DFT results

rev-vdW-DF2//r²SCAN+rVV10 gives the reaction PhPO3H2 → C6H6O3P* + H* (by O-H scission; PhPO3H2 = phenylphosphonic acid) on a-Al$_{2}$O$_{3}$ slab with 7.2 surface OH per nm² (surface cell area 1.11 nm²) (remark: not checked against measurements; one patch of a glass that a learned potential made; other bonds change too; the slab has a lower form) a reaction energy (from the separated reactants to the adsorbed products, with the surface annealed) of -2.24 eV. HSE06 on r²SCAN geometries gives an O atom (bonded to 1 In and 2 Ga; 3.04 Å from the defect) at an O vacancy holding one H (charge +1; as H on metal; the missing O was bonded to 2 In and 1 Ga; nearest metals In at 1.9 Å, In at 2.1 Å, Ga at 2.6 Å, Ga at 3.1 Å and Ga at 3.3 Å) in amorphous In-Ga oxide (In:Ga = 2:1) (remark: such values missed their lab check; a learned potential made the glass) a quadrupole coupling C_Q of ¹⁷O of 5.55 MHz. HSE06-D3(BJ)//r²SCAN+rVV10 gives the reaction PH* → P* + H* (decomposition of an adsorbed fragment; the group's H moves to a surface Ge atom that is bonded to its site) bridging neighbouring atoms of two dimers in one row (Ge and Ge) on Ge-terminated Si(001)-(2×1), clean apart from the reaction site, with Ge as the top atomic layer (2.36 nm² supercell) (remark: not checked against measurements; other bonds change too; the path was followed in a higher electronic state; the surface rearranged as it relaxed) a reaction energy of 0.04 eV. PBE0-D3(BJ)//ωB97X-D3(BJ) predicts that the gas-phase dissociation PtI2 → PtI + I (remark: not checked against measurements; includes a large, rough spin-orbit shift) has a bond dissociation energy at 0 K of 2.68 eV. r²SCAN ΔSCF on r²SCAN+rVV10 geometries predicts that a surface O atom (bonded to Ir, and to W of the adsorbate; 0.8 Å above the adsorbate-free surface's top heavy atom) beside reacted WCl6 (split into Cl5W (on Ir and O) and Cl (on Ir)) on p(2×2)-O/Ir(111) (0.25 ML, fcc hollow) (adsorbed at an areal density of 0.98/nm²) (remark: its lab check passed, but had no case like this; other products may be lower) has a core-level O 1s binding energy (from the Fermi level, calibrated to one measured line) of 530.60 eV. RPBE//rev-vdW-DF2 predicts that the reaction SiF3I* → SiF3* + I* on Mo/Si-terminated tetragonal MoSi2(110) (remark: DFT didn't follow the whole path) has an activation barrier from the adsorbed reactant of 0.28 eV and an energy of the transition state relative to the gas-phase reactant of 0.23 eV. r²SCAN-D4//ωB97X-D3(BJ) predicts that the gas-phase dipolar dissociation e⁻ + FeH(CO) → FeH⁻ + CO⁺ + e⁻ (remark: not checked against measurements) has a thermochemical threshold energy at 0 K of 14.88 eV. optB88-vdW//rev-vdW-DF2 gives the reaction Ni(iPr-dad)* → Ni(CH3CH(CH3)NCHCHNC(CH3)CH3)* + H* on Al/Ni-terminated NiAl(110) (iPr-dad: 1,4-diisopropyl-1,4-diazabutadiene) (remark: this method puts whole depositions too far uphill) a reaction energy (each species adsorbed separately) of 0.18 eV.